First-principles data

SevenNet-0 (machine-learned potential) run on MgBi2O6 in P-31m finished: Voigt–Reuss–Hill shear modulus = 40.50 GPa, modulus of elasticity (Hill average) = 105.2 GPa, elastic constant C11 = 179.4 GPa, elastic constant C12 = 90.99 GPa, elastic constant C13 = 49.12 GPa, elastic constant C33 = 101.1 GPa
GGA-PBEsol run on ordered InAs0.8Sb0.2 in R3m finished: Voigt–Reuss–Hill shear modulus = 23.87 GPa, modulus of elasticity (Hill average) = 62.14 GPa, elastic constant C11 = 88.10 GPa, elastic constant C12 = 37.16 GPa, elastic constant C13 = 30.89 GPa, elastic constant C33 = 95.98 GPa
r²SCAN run on AlCoIrNi in Pmmm (remark: doubtful) finished: Voigt–Reuss–Hill shear modulus = 78.96 GPa, modulus of elasticity (Hill average) = 211.3 GPa, polycrystalline Poisson's ratio ν (Hill average) = 0.338, longitudinal sound velocity vl (polycrystalline) = 5.335 km/s, polycrystalline shear wave velocity = 2.639 km/s, Debye temperature from elastic constants = 381.7 K
LDA run on CsKTl2Pb2 in P4mm finished: Voigt–Reuss–Hill shear modulus = 6.59 GPa, modulus of elasticity (Hill average) = 17.51 GPa, elastic constant C11 = 27.08 GPa, elastic constant C12 = 11.59 GPa, elastic constant C13 = 13.67 GPa, elastic constant C33 = 21.98 GPa
SevenNet-0 (machine-learned potential) run on RbKLaYO4 in P2/m finished: Voigt–Reuss–Hill shear modulus = 35.70 GPa, modulus of elasticity (Hill average) = 91.89 GPa, frequency of the highest optical mode at Γ in the computed cell = 461.1 cm⁻¹, ΔE_mix vs. P2/m K2LaYO4 and P2/m Rb2LaYO4 = -0.381 meV/atom, polycrystalline Poisson's ratio ν (Hill average) = 0.287, longitudinal sound velocity vl (polycrystalline) = 5.025 km/s
PET-OMAD-S (machine-learned potential) run on Y6ZnGeN8 in P-42m finished: Voigt–Reuss–Hill shear modulus = 23.12 GPa, modulus of elasticity (Hill average) = 65.09 GPa, elastic constant C11 = 145.4 GPa, elastic constant C12 = 104.2 GPa, elastic constant C13 = 104.4 GPa, elastic constant C33 = 138.8 GPa
SevenNet-l3i5 (machine-learned potential) run on MgNdCo2P2 in P-3m1 finished: Voigt–Reuss–Hill shear modulus = 53.43 GPa, modulus of elasticity (Hill average) = 139.3 GPa, elastic constant C11 = 179.7 GPa, elastic constant C12 = 82.73 GPa, elastic constant C13 = 84.44 GPa, elastic constant C33 = 203.8 GPa
MACE-MPA-0 (machine-learned potential) run on ordered Cd0.2Zn0.8S0.8Te0.2 in R3m finished: Voigt–Reuss–Hill shear modulus = 21.79 GPa, modulus of elasticity (Hill average) = 57.61 GPa, elastic constant C11 = 81.08 GPa, elastic constant C12 = 39.88 GPa, elastic constant C13 = 33.59 GPa, elastic constant C33 = 112.3 GPa
PET-OMat-S (machine-learned potential) run on Mn3HgSe2Te2 in P3m1 (remark: not the ground state) finished: Voigt–Reuss–Hill shear modulus = 12.07 GPa, modulus of elasticity (Hill average) = 32.68 GPa, elastic constant C11 = 55.13 GPa, elastic constant C12 = 31.65 GPa, elastic constant C13 = 26.30 GPa, elastic constant C33 = 57.89 GPa
rVV10 run on AsScSeTe2 in R-3m finished: Voigt–Reuss–Hill shear modulus = 19.65 GPa, modulus of elasticity (Hill average) = 49.56 GPa, elastic constant C11 = 79.45 GPa, elastic constant C12 = 22.42 GPa, elastic constant C13 = 19.75 GPa
MACE-MPA-0 (machine-learned potential) run on MgGa4 in I4/m finished: Voigt–Reuss–Hill shear modulus = 8.20 GPa, modulus of elasticity (Hill average) = 23.20 GPa, elastic constant C11 = 51.13 GPa, elastic constant C12 = 39.19 GPa, elastic constant C13 = 43.54 GPa, elastic constant C33 = 54.67 GPa
PET-OMat-S (machine-learned potential) run on B3Al2As4Sb in R3m finished: Voigt–Reuss–Hill shear modulus = 55.53 GPa, modulus of elasticity (Hill average) = 137.3 GPa, elastic constant C11 = 158.8 GPa, elastic constant C12 = 42.50 GPa, elastic constant C13 = 44.57 GPa, elastic constant C33 = 205.1 GPa
GGA-PBEsol run on TlGaCl5F in P1 finished: Voigt–Reuss–Hill shear modulus = 15.46 GPa, modulus of elasticity (Hill average) = 39.13 GPa, frequency of the highest optical mode at Γ in the computed cell = 423.4 cm⁻¹, ΔE_mix vs. R-3 TlGaF6 and R-3 TlGaCl6 = 21.04 meV/atom, polycrystalline Poisson's ratio ν (Hill average) = 0.266, longitudinal sound velocity vl (polycrystalline) = 3.307 km/s
PET-OMat-S (machine-learned potential) run on ordered ScSe0.5S0.5 in P63/mmc finished: Voigt–Reuss–Hill shear modulus = 52.07 GPa, modulus of elasticity (Hill average) = 131.2 GPa, structural energy difference relative to the R3m form = -33.94 meV/atom, polycrystalline Poisson's ratio ν (Hill average) = 0.260, longitudinal sound velocity vl (polycrystalline) = 6.077 km/s, polycrystalline shear wave velocity = 3.459 km/s
PET-OMat-S+D3(BJ) (machine-learned potential) run on Zn7S2Se2Te3 in R3m finished: Voigt–Reuss–Hill shear modulus = 25.46 GPa, modulus of elasticity (Hill average) = 66.50 GPa, elastic constant C11 = 96.72 GPa, elastic constant C12 = 38.11 GPa, elastic constant C13 = 33.87 GPa, elastic constant C33 = 109.1 GPa
PET-OMat-S (machine-learned potential) run on Pd2AgB in R3m finished: Voigt–Reuss–Hill shear modulus = 31.08 GPa, modulus of elasticity (Hill average) = 85.64 GPa, elastic constant C11 = 144.7 GPa, elastic constant C12 = 90.94 GPa, elastic constant C13 = 104.9 GPa, elastic constant C33 = 171.6 GPa
GGA-PBEsol run on half-Heusler TiPtGe in F-43m finished: Voigt–Reuss–Hill shear modulus = 64.66 GPa, modulus of elasticity (Hill average) = 172.0 GPa, elastic constant C11 = 224.9 GPa, elastic constant C12 = 140.0 GPa, elastic constant C44 = 85.72 GPa, polycrystalline Poisson's ratio ν (Hill average) = 0.330
MACE-MPA-0 (machine-learned potential) run on Ag2Ni3Sn2 in R-3m finished: Voigt–Reuss–Hill shear modulus = 29.38 GPa, modulus of elasticity (Hill average) = 80.14 GPa, elastic constant C11 = 175.5 GPa, elastic constant C12 = 110.9 GPa, elastic constant C13 = 53.12 GPa, elastic constant C33 = 129.6 GPa
GGA-PBEsol run on LiAgAl2Se3Te in P1 finished: Voigt–Reuss–Hill shear modulus = 17.13 GPa, modulus of elasticity (Hill average) = 45.62 GPa, frequency of the highest optical mode at Γ in the computed cell = 360.2 cm⁻¹, ΔE_mix vs. C2 Li2Al2Se3Te and C2 Ag2Al2Se3Te = -3.273 meV/atom, polycrystalline Poisson's ratio ν (Hill average) = 0.331, longitudinal sound velocity vl (polycrystalline) = 3.904 km/s
SevenNet-l3i5 (machine-learned potential) run on SrHfAu2 in P4/mmm finished: Voigt–Reuss–Hill shear modulus = 22.65 GPa, modulus of elasticity (Hill average) = 62.34 GPa, elastic constant C11 = 107.1 GPa, elastic constant C12 = 83.46 GPa, elastic constant C13 = 63.70 GPa, elastic constant C33 = 120.5 GPa
SevenNet-l3i5 (machine-learned potential) run on RuPdP in F-43m finished: Voigt–Reuss–Hill shear modulus = 43.22 GPa, modulus of elasticity (Hill average) = 122.4 GPa, elastic constant C11 = 352.4 GPa, elastic constant C12 = 187.1 GPa, elastic constant C44 = 27.12 GPa, polycrystalline Poisson's ratio ν (Hill average) = 0.416
GGA-PBEsol run on alpha-AgAlO2 finished: Voigt–Reuss–Hill shear modulus = 65.29 GPa, modulus of elasticity (Hill average) = 173.8 GPa, elastic constant C11 = 303.8 GPa, elastic constant C12 = 85.94 GPa, elastic constant C13 = 73.51 GPa
rigid-ion Morse (force field) run on Ca6GeO8 in Fm-3m finished: Voigt–Reuss–Hill shear modulus = 66.92 GPa, modulus of elasticity (Hill average) = 167.8 GPa, elastic constant C11 = 226.9 GPa, elastic constant C12 = 56.65 GPa, elastic constant C44 = 56.95 GPa, polycrystalline Poisson's ratio ν (Hill average) = 0.253
PET-OMat-S (machine-learned potential) run on Mn2FeSn in F-43m finished: Voigt–Reuss–Hill shear modulus = 54.00 GPa, modulus of elasticity (Hill average) = 140.0 GPa, elastic constant C11 = 147.8 GPa, elastic constant C12 = 97.53 GPa, elastic constant C44 = 89.51 GPa, polycrystalline Poisson's ratio ν (Hill average) = 0.296